Within r2SCAN meta-GGA, an In atom (bonded to 6 O; 3.58 Å from the defect) at an O vacancy (charge 0; the missing O was bonded to 1 In and 2 Ga; nearest metals Ga at 1.3 Å, In at 1.9 Å, Ga at 2.0 Å, Zn at 3.3 Å and Ga at 3.4 Å) in amorphous multicomponent oxide with In, Ga and Zn cations in a mole ratio of 1:4:1 (remark: such values missed their lab check, which had only other elements; a learned potential made the glass) is found to have a quadrupole coupling C_Q of ¹¹⁵In of 174 MHz and a field-gradient asymmetry η of 0.36.

the gas-phase dissociation MgCp(OtBu) → Mg(OtBu) + Cp was studied in r²SCAN-D4//ωB97X-D3(BJ) (remark: not checked against measurements), where its bond dissociation energy at 0 K equals 3.37 eV.